Simulation summary

HISS predicts that MgHfAs2 (C2/m) has a density of states within about 0.4 eV of the Fermi level of 0.085 states/eV per atom.